DFT results

We ran RPBE on Pd1 Pt1 Si4 (R3̄m, #166) and found that its calculated band gap is 0.00 eV.